Calculated properties

Hf0.75Zr0.25O2 (polar orthorhombic Pca2₁) doped with Sc on 6.25% of the cation sublattice and charge-balanced by vacancies on 1.56% of O sites, fully relaxed at zero stress, one Hf23Zr7Sc2O63 special quasirandom structure, uniform switching path that exchanges the polar and spacer layers | r²SCAN+rVV10 (remark: not checked against measurements) | reaction energy of polarization switching, E_final − E_initial, without dopant rearrangement 12.9 meV per formula unit | switched charge density along c divided by two (Ps) 50.7 μC/cm2
polar o-HfO2 co-doped on the cation sublattice with Sc (6.25%) and V (6.25%), fully relaxed at zero stress, one Hf28Sc2V2O64 special quasirandom structure, uniform switching path that exchanges the polar and spacer layers | r2SCAN (remark: not checked against measurements) | reaction energy of polarization switching, E_final − E_initial, without dopant rearrangement -4.2 meV per formula unit | switched charge density along c divided by two (Ps) 41.5 μC/cm2
Ce-doped polar orthorhombic ZrO2 (Pca2₁) with Ce on 12.5% of cation sites, uniform switching through the tetragonal structure, (001) film, ε_biax = +2%, one quasirandom Zr28Ce4O64 cell | LDA (remark: not checked against measurements) | reaction energy of polarization switching, E_final − E_initial, without dopant rearrangement 2.2 meV per formula unit | switched charge density along c divided by two (Ps) 44.5 μC/cm2
polar orthorhombic (Pca21) Hf0.5Zr0.5O2 with Sn on 6.25% of the cation sites, (111) film at +2% biaxial strain, one quasi-random Hf15Zr15Sn2O64 cell, uniform polarization reversal with the polar and spacer layers swapping roles | r²SCAN+rVV10 (remark: not checked against measurements) | reaction energy of polarization switching, E_final − E_initial, without dopant rearrangement 0.5 meV per formula unit | switched charge density along c divided by two (Ps) 44.4 μC/cm2 | spontaneous polarization along the film normal 25.3 μC/cm2
Hf0.25Zr0.75O2 (polar orthorhombic Pca2₁) doped with Sc on 12.5% of the cation sublattice and charge-balanced by vacancies on 3.12% of O sites, zero stress, one Zr21Hf7Sc4O62 SQS supercell, coherent switching path through the t-phase | LDA (remark: not checked against measurements) | reaction energy of polarization switching, E_final − E_initial, without dopant rearrangement 7.2 meV per formula unit | switched charge density along c divided by two (Ps) 40.2 μC/cm2
polar Pca2₁ ZrO2 with cation-site Sc and anion-site H fractions of 3.12% and 1.56% respectively, fully relaxed at zero stress, one Zr31ScO63H special quasirandom structure, uniform switching path that exchanges the polar and spacer layers | PBEsol (remark: not checked against measurements) | reaction energy of polarization switching, E_final − E_initial, without dopant rearrangement 9.2 meV per formula unit | switched charge density along c divided by two (Ps) 53.6 μC/cm2
Ce-doped polar orthorhombic Hf0.5Zr0.5O2 (Pca2₁) with Ce on 12.5% of cation sites, uniform switching through the tetragonal structure, (001) film, ε_biax = +2%, one quasirandom Hf14Zr14Ce4O64 cell | LDA (remark: not checked against measurements) | reaction energy of polarization switching, E_final − E_initial, without dopant rearrangement 2.7 meV per formula unit | switched charge density along c divided by two (Ps) 45.0 μC/cm2
polar o-HfO2 co-doped on the cation sublattice with Ca (6.25%) and W (6.25%), fully relaxed at zero stress, one Hf28Ca2W2O64 special quasirandom structure, uniform switching path that exchanges the polar and spacer layers | PBEsol (remark: not checked against measurements) | reaction energy of polarization switching, E_final − E_initial, without dopant rearrangement -3.7 meV per formula unit | switched charge density along c divided by two (Ps) 53.8 μC/cm2
polar o-ZrO2 co-doped on the cation sublattice with La (12.5%) and Mo (6.25%), zero stress, one Zr26La4Mo2O64 SQS supercell, coherent switching path through the t-phase | r²SCAN+rVV10 (remark: not checked against measurements; the tetragonal structure is distorted) | reaction energy of polarization switching, E_final − E_initial, without dopant rearrangement -9.3 meV per formula unit | switched charge density along c divided by two (Ps) 39.1 μC/cm2
polar o-HfO2 co-doped on the cation sublattice with Ba (3.12%) and Nb (6.25%), zero stress, one Hf29Nb2BaO64 SQS supercell, coherent switching path through the t-phase | r2SCAN (remark: not checked against measurements) | reaction energy of polarization switching, E_final − E_initial, without dopant rearrangement -8.0 meV per formula unit | switched charge density along c divided by two (Ps) 51.5 μC/cm2
polar o-ZrO2 co-doped on the cation sublattice with Si (3.12%) and Ce (3.12%), zero stress, one Zr30SiCeO64 SQS supercell, coherent switching path through the t-phase | PBEsol (remark: not checked against measurements) | reaction energy of polarization switching, E_final − E_initial, without dopant rearrangement -5.0 meV per formula unit | switched charge density along c divided by two (Ps) 43.0 μC/cm2
polar o-Hf0.5Zr0.5O2 co-doped on the cation sublattice with Mg (6.25%) and W (6.25%), fully relaxed at zero stress, one Hf14Zr14Mg2W2O64 special quasirandom structure, uniform switching path that exchanges the polar and spacer layers | PBEsol (remark: not checked against measurements) | reaction energy of polarization switching, E_final − E_initial, without dopant rearrangement 3.5 meV per formula unit | switched charge density along c divided by two (Ps) 53.6 μC/cm2